First-principles data

Ge$_{4}$SSe$_{2}$Te in Pm, no. 6
functional: DFT (LDA)
hole effective mass (harmonic mean over directions): 0.749 m_0

Cd$_{6}$Te$_{5}$Se in P31m, no. 157, +2.4% biaxial strain in (0001), no Poisson relaxation
functional: PBE+D3
hole effective mass (harmonic mean over directions): 0.125 m_0

aluminum niobate in P2$_{1}$, no. 4
functional: DFT-r2SCAN
remark: doubtful
hole effective mass (harmonic mean over directions): 2.458 m_0

GeSiO$_{4}$ in P6$_{3}$, no. 173
functional: PBE+D3(BJ)
hole effective mass (harmonic mean over directions): 2.159 m_0

cubic boron arsenide in F-43m, no. 216, +1.12% shear, axes [110] and [001]
functional: GFN1-xTB (tight binding)
hole effective mass (harmonic mean over directions): 0.203 m_0
E$_{strain}$: 0.793 meV per atom
tangential stress: 1.723 GPa

Mg$_{3}$Zn$_{2}$O$_{5}$ in C2/m, no. 12, uniaxial [001] strain of -1.5%
functional: DFT-PBEsol
remark: doubtful
hole effective mass (harmonic mean over directions): 0.956 m_0

manganese sulfide in R-3m, no. 166
functional: MS2
hole effective mass (harmonic mean over directions): 0.310 m_0
maximum atom-resolved spin moment: 4.130 μ_B
expt.: MnS (α, Fm-3m): ordered moment 5 μB (for Mn, low temperature, neutron diffraction)

InSc$_{5}$N$_{6}$ in Cm, no. 8
functional: DFT-PBE
hole effective mass (harmonic mean over directions): 0.423 m_0

Pb2ZrTiO6 in Pmm2
functional: PBEsol+U
remark: doubtful
hole effective mass (harmonic mean over directions): 0.521 m_0

Al2NP in P-6m2
functional: RPBE
hole effective mass (harmonic mean over directions): 1.353 m_0

MgHgZn$_{3}$S$_{5}$ in R3m, no. 160
functional: PW91
hole effective mass (harmonic mean over directions): 0.471 m_0
modulus of rigidity (Hill average): 22.42 GPa
polycrystalline Young's modulus (Hill): 60.04 GPa
C11: 91.14 GPa
C12: 49.69 GPa

Cd4STe3 in Pmm2
functional: PBEsol+D3
hole effective mass (harmonic mean over directions): 0.166 m_0
modulus of rigidity (Hill average): 12.24 GPa
polycrystalline Young's modulus (Hill): 33.94 GPa
Poisson's ratio (Voigt–Reuss–Hill average): 0.386
speed of sound (longitudinal, polycrystalline): 3.366 km s⁻¹

lanthanum tantalate in P2/c, no. 13, uniaxial [001] strain of +0.5%
functional: WC
hole effective mass (harmonic mean over directions): 1.855 m_0
E$_{strain}$: 0.190 meV per atom
σ (uniaxial, tension positive): 0.905 GPa

CsLuS$_{2}$O$_{8}$ in C2/m, no. 12, (100)-plane biaxial strain: +1.5%
functional: DFT-PBE
remark: doubtful
hole effective mass (harmonic mean over directions): 3.760 m_0

Y2Sc3GaN6 in Cm
functional: DFT-PBEsol
hole effective mass (harmonic mean over directions): 0.496 m_0

rubidium trisulfide in Cmc2$_{1}$, no. 36, (100)-plane biaxial strain: -0.5%
functional: GLLB-SC
remark: doubtful
hole effective mass (harmonic mean over directions): 4.577 m_0

SnGe$_{3}$O$_{8}$ in Immm, no. 71
functional: DFT (LDA)
hole effective mass (harmonic mean over directions): 1.295 m_0

WMoTe$_{4}$, atomically thin sheet
functional: DFT-PBE
hole effective mass (harmonic mean over directions): 0.519 m_0

InGa$_{4}$P$_{5}$ in R3m, no. 160, at 1 GPa
functional: DFT-PBE
hole effective mass (harmonic mean over directions): 0.230 m_0

α-NaH2N in Fddd, +4.5% uniaxial strain along [001]
functional: DFT-PBEsol
remark: doubtful
hole effective mass (harmonic mean over directions): 2.829 m_0

ScBi$_{2}$GaO$_{6}$ in R3, no. 146
functional: RPBE
remark: doubtful
hole effective mass (harmonic mean over directions): 4.211 m_0

Ba$_{3}$SrMo$_{4}$O$_{16}$ in P1, no. 1, (010)-plane biaxial strain: -0.75%
functional: DFT-PBEsol
hole effective mass (harmonic mean over directions): 3.025 m_0
E$_{strain}$: 0.616 meV per atom
⟨σ$_{∥}$⟩ (tension positive): -0.834 GPa

scandium niobate in Cmmm, no. 65
functional: DFT-r2SCAN
hole effective mass (harmonic mean over directions): 2.084 m_0

YInAlN$_{3}$ in P-3m1, no. 164, ordered P-3m1 structure with 33% unlike-atom pairs
functional: DFT-r2SCAN
hole effective mass (harmonic mean over directions): 0.674 m_0
energy difference ΔE with respect to the P3m1 ordered configuration: 2.145 meV per atom